First-principles data

AlN, aluminum-on-nitrogen antisite, total spin moment of 3 μB in the +1 charge state and 2 μB in the 0 charge state
functional: r2SCAN
remark: the carrier changes its orbital on the way; such barriers missed their lab check, and real ones can be far lower
Marcus capture barrier (electron capture at charge +1): 0.42 eV
classical capture barrier from the configuration-coordinate curves (hole capture at charge 0): 2.11 eV
Marcus capture barrier (hole capture at charge 0): 1.60 eV

sapphire (Al₂O₃), interstitial iron atom, lowest-energy configuration for each charge state
functional: DD-r2SCAN
remark: the spin is unsure; not checked against measurements
transition level above valence band (+2/+1): 5.77 eV
pressure coefficient of the transition level's height above the valence band (+2/+1): 5 meV/GPa
pressure coefficient of the transition level's depth below the conduction band (+2/+1): 45 meV/GPa

bare (111)-oriented platinum surface, surface Pt atom (bonded to 9 Pt, and to Co of the adsorbate; level with the adsorbate-free surface's top heavy atom; one of 2 alike) beside the adsorbed product of the step Co(C5H5)(CO)* → Co(C5H5)* + CO* (earlier: CoCp(CO)2 dissociates at its bond to CO), 0.94 nm⁻² coverage
functional: RPBE ΔSCF on r2SCAN+rVV10 geometries
remark: its lab check passed, but had no case like this; the program warned about the relaxation's electronic state; the product may have lower forms
core-level Pt 4f7/2 binding energy (from the Fermi level, calibrated to one measured line): 71.07 eV
core-level Pt 4f7/2 binding-energy shift (relative to the substrate's own line): 0.00 eV

the reaction (CH3)2NNH2* → N(CH3)2* + NH2* on Mo(110) precovered with 10.7 NH per nm², 1.12 nm² cell
functional: rev-vdW-DF2
remark: further bonds break past the saddle
N-N distance in the transition state (breaking bond): 2.01 Å
magnitude of the transition state's imaginary frequency (rigid slab): 319 cm-1
net Bader charge on the adsorbate in the transition state: -0.38 e
zero-point correction to the forward barrier: -0.11 eV

aqueous cleavage of the Si-O bond of Si(CH=CH2)(CH3)2-OSiH3 (a cluster model of a silylated oxide or low-k film) by HF, with 3 extra explicit water molecules and 1 M etchant, via an associative route
functional: ωB97M-V/SMD//B3LYP-D4
remark: this method missed its lab check; in ωB97M-V/SMD it lies below a neighboring minimum, so is no barrier from that side
Gibbs energy of the second transition state relative to the separated reactants (Si-O breaks and 2 H transfers, 25 °C): 93.5 kJ/mol

W in Pm3̄n, No. 223, chromium diffusing interstitially
functional: PBEsol on r2SCAN geometries
remark: not checked against measurements
solution energy at the highest saddle (against bulk Cr): 6.38 eV

an extra Si atom in amorphous ZrB2, relaxed from the largest voids, mean over sites
functional: RPBE on r2SCAN geometries
remark: the same calculation in r2SCAN missed its lab check; a learned potential made the glass; other atoms move most in some hops; single hops understate the barrier to diffusion
barrier of the easiest single hop: 1.55 eV
solution energy at the easiest hop's saddle (against bulk Si): 1.86 eV

ordered Hf₀.₅Zr₀.₅O₂ in P2₁, No. 4, hafnium-site calcium, ordered alloy
functional: r2SCAN with HSE06 band edges
remark: a further charge may be stable
highest stable charge: 0.00 e
lowest stable charge: -2 e

SiH₂I₂* → SiHI₂* + H* on Br-precovered, Si-terminated tetragonal WSi₂(112) (6.4 Br/nm²), 1.24 nm² surface supercell
functional: r2SCAN+rVV10//rev-vdW-DF2
remark: the same calculation in rev-vdW-DF2 missed its lab check on clean surfaces' barriers; the surface itself rearranges; the layer has a lower arrangement that the search missed; the layer rearranges into a higher form than its reference, and a lower one may exist
activation barrier from the adsorbed reactant: 1.87 eV

reaction Ir(MeCp)(cod)* → Ir(cod)* + (MeCp)* on Ir(111) precovered with 5.6 CO per nm², 1.61 nm² cell, cod: 1,5-cyclooctadiene
functional: rev-vdW-DF2
remark: this method missed its lab check on clean surfaces' barriers; DFT didn't follow the whole path; the clean surface's value is doubtful
energy of the transition state less that on the clean surface, both relative to the gas: 0.54 eV

Ta in Im-3m, randomly placed Nb atoms on Ta sites, 6.0 per 100 lattice sites
functional: r2SCAN on PBEsol geometries
rough share of the projected density of states at the Fermi level (on Ta): 95 %
rough share of the projected density of states at the Fermi level (on Nb): 5 %

Ge, carbon-vacancy complex, at the measured lattice, charge -2, spin 1, about Cs symmetry, nucleus: Ge with 4 Ge at 2.44 to 2.48 Å, 3.55 Å from the atom with the most spin
functional: HSE06
net spin on the atom (in its Voronoi cell): 0.041 electrons
net s spin on the atom (in its PAW sphere): 0.004 electrons
net p spin on the atom (in its PAW sphere): 0.024 electrons

reaction PtCl2(CO)2* → PtCl2(CO)* + CO* on Si-terminated PtSi(011) (axes b < a < c) precovered with 5.7 Cl per nm², 1.58 nm² surface supercell
functional: r2SCAN+rVV10//rev-vdW-DF2
remark: the same calculation in rev-vdW-DF2 missed its lab check on clean surfaces' barriers; the saddle has no imaginary mode on a rigid slab; the surface itself rearranges; the layer rearranges into a higher form than its reference, and a lower one may exist
activation barrier from the adsorbed reactant: 1.26 eV
energy of the transition state relative to the gas-phase reactant: 0.75 eV

a (111) superlattice of rock-salt MgO and ZnO, 3 and 1 cation planes in turn, stress-free, space group R-3m, pseudocubic axes a ≤ b ≤ c
functional: PBEsol on r2SCAN+rVV10 geometries
remark: not checked against measurements
mean Born effective charge of O along a: -2.06 e
mean Born effective charge of O along b: -2.06 e
mean Born effective charge of O along c: -2.06 e

bare Co(0001), ordered monolayer of the alkyne C20H38 (R-C≡CH → RCC* + ½ H2, R = octadecyl), 3.81 molecules per nm², 1 per cell
functional: r2SCAN+rVV10 on rev-vdW-DF2 geometries
remark: not checked against measurements
reaction energy per molecule (from the uncoated surface and the gas, negative if favourable): -3.42 eV
work function of the uncoated surface: 5.11 eV

polar orthorhombic (Pca21) HfO2 with S on 3.12% of the anion sites, stress-free, Hf32O62S2 cell
functional: r2SCAN+rVV10
mean static permittivity (at fixed strain): 21.9
static permittivity along the long axis a (at fixed strain): 19.8
static permittivity along b (at fixed strain): 23.3
static permittivity along the polar axis c (at fixed strain): 22.8

bare (110)-oriented niobium surface, ordered monolayer of the phosphonic acid C4H11O3P (R-PO(OH)2 → RPO3H* + ½ H2, R = butyl), 5.21 molecules per square nanometre, with 2 in the computational cell
functional: optB88-vdW on rev-vdW-DF2 geometries
remark: not checked against measurements; noisy by about 0.05 eV
work function of the uncoated surface: 4.70 eV

atomic O on the Si-terminated hexagonal MoSi2(10-11) surface, weakest-bound O at 5.6 atoms/nm² (4/cell), most stable site, others still adsorbed
functional: rev-vdW-DF2
largest displacement of a host atom (in the cell, from all its O atoms together): 0.64 Å
strain energy of the host lattice (in the cell, from all its O atoms together): 1.40 eV

Cu in Fm3̄m, No. 225, substitutional Mn-Ti pair (both on Cu sites), supercell size: 108 sites
functional: PBEsol on rescaled r2SCAN geometries
remark: the same calculation in r2SCAN missed its lab check on indium's pairs in Cu and Ag
binding energy (of the most stable configuration found, positive if they attract): 0.044 eV

a-Ga₂O₃, O atom (bonded to 3 Ga at 1.84 to 1.87 Å), defect-free quenched configuration #8
functional: r2SCAN with semicore states
remark: such values missed their lab check; a learned potential made the glass
quadrupole coupling C_Q of ¹⁷O: 4.02 MHz

GeO₂ on (001)-oriented Ge, O atom (bonded to 1 H at 1.00 Å and 2 Ge at 1.85 to 1.93 Å; bonded to the added H; 1.7 Å into the amorphous GeO2 from the interface) at interstitial H (charge +1; 1.7 Å into the amorphous GeO2 from the interface) in a stack
functional: r2SCAN ΔSCF on HSE06 geometries
remark: atoms' shifts narrowly missed their lab check; one small model of the interface
core-level O 1s binding-energy shift (relative to the same atom without the defect): 2.65 eV

NiSi₂ in Fm3̄m, No. 225, helium diffusing interstitially, kick-out of Si by He, highest saddle point for 3D diffusion, He coordinated by 4 Si and 3 Ni, host Si atoms displaced from their lattice sites
functional: r2SCAN
remark: rough, from a coarse k-mesh
relaxation volume: 10.6 Å³

c-BP, interstitial molybdenum atom, neutral point defects, number density 1·10²⁰ cm⁻³
functional: r2SCAN + T-matrix and Boltzmann transport
remark: this method missed its lab check; may not be converged in the phonon mesh; rough, as an atom is too loosely held to be harmonic
lattice thermal conductivity at 300 K (with only the defect's force-constant change, as if it had no mass): 85.7 W/(m K)

V_O–2H complex near the o-Hf₀.₅Zr₀.₅O₂(100)/a-SiO₂ interface, depth in a-SiO₂ = 5.7 Å, relative to interface 1
functional: TASK
remark: one site in one model; a metastable level in HSE06; the same calculation in HSE06 missed its lab check
transition level above valence band of orthorhombic Hf0.5Zr0.5O2 (+1/0): 0.10 eV